Simulation summary

compound  symmetry  functional  remark  mixing energy relative to Sr2BaBN3 and Pb2BaBN3 in the P4/mmm structure [meV per atom]
BBaN3PbSr  I4/mmm  PET-MAD-S 1.6 (machine-learned potential)  doubtful: the cell and its end members may not have kept one structure  -14.55